Within r2SCAN+rVV10, As1 La4 N2 Sb2 (C2/m) is found to have a C46 of -2.5 GPa.

Within r²SCAN, Ca1 Sr1 Zn4 (Imm2) is found to have a C11 of 98.5 GPa, a C12 of 17.7 GPa, a C13 of 34.5 GPa, a C22 of 79.9 GPa, a C23 of 28.3 GPa and a C33 of 62.8 GPa.

B2 In1 O6 Sc1 (R-3) was studied in r²SCAN, where its C15 equals 2.3 GPa.

Cl3 Cu1 Rb1 (C2/c) was studied in r²SCAN, where its C44 equals 3.1 GPa, its C55 equals 6.9 GPa, its C66 equals 9.2 GPa, its C15 equals -0.4 GPa, its C25 equals 1.5 GPa and its C35 equals 4.8 GPa.

Within r²SCAN, La3 Ru2 Sn3 (C2/m) is found to have a C46 of -2.1 GPa.

Ag4 Bi1 Sr1 (F-43m) was studied in r²SCAN, where its C11 equals 91.4 GPa, its C12 equals 53.9 GPa and its C44 equals 26.0 GPa.

Within r2SCAN+rVV10, C16H32O4 (P-1) is found to have a C24 of 0.3 GPa, a C25 of -1.9 GPa, a C26 of -2.1 GPa, a C34 of 0.3 GPa, a C35 of -2.8 GPa and a C36 of 0.3 GPa.

Within r2SCAN+rVV10, Bi1 P1 Te2 Y4 (P2/m) is found to have a C11 of 119 GPa, a C12 of 34.2 GPa, a C13 of 50.1 GPa, a C22 of 124 GPa, a C23 of 50.4 GPa and a C33 of 111 GPa.

MnTi4Se8 (C2/m) was studied in r²SCAN, where its C11 equals 62.9 GPa, its C12 equals 21.4 GPa, its C13 equals 20.2 GPa, its C22 equals 116 GPa, its C23 equals 25.3 GPa and its C33 equals 119 GPa.

Cu1 O9 Sr3 Ta2 (C2/m) was studied in r²SCAN (remark: elastically unstable), where its C11 equals 291 GPa, its C12 equals 95.3 GPa, its C13 equals 107 GPa, its C22 equals 249 GPa, its C23 equals 94.3 GPa and its C33 equals 284 GPa.

Ag2 In1 Pt1 Sc4 (R-3m) was studied in r²SCAN, where its C11 equals 148 GPa, its C12 equals 81.0 GPa, its C13 equals 57.3 GPa, its C33 equals 179 GPa, its C44 equals 32.4 GPa and its C14 equals -10.1 GPa.

hcp In (P63/mmc) was studied in r²SCAN, where its C11 equals 45.3 GPa, its C12 equals 41.3 GPa, its C13 equals 35.2 GPa, its C33 equals 51.6 GPa and its C44 equals -0.2 GPa.

Within r²SCAN, Ag5 Hg1 O6 Sb1 (P-31c) is found to have a C11 of 141 GPa, a C12 of 104 GPa, a C13 of 82.6 GPa, a C33 of 230 GPa, a C44 of 11.3 GPa and a C15 of 1.5 GPa.

Within r²SCAN, Al2 Ba3 Sn3 (Cmcm) is found to have a C44 of 20.9 GPa, a C55 of 30.1 GPa and a C66 of 16.5 GPa.

CdCN3H6I3 (Cc) was studied in r2SCAN+rVV10, where its C44 equals 4.3 GPa, its C55 equals 2.8 GPa, its C66 equals 5.2 GPa, its C15 equals 0.5 GPa, its C25 equals -1.3 GPa and its C35 equals -2.9 GPa.

Within r²SCAN, Sr2NiN2 (I4/mmm) is found to have a C11 of 133 GPa, a C12 of 42.9 GPa, a C13 of 42.0 GPa, a C33 of 179 GPa, a C44 of 27.3 GPa and a C66 of 54.5 GPa.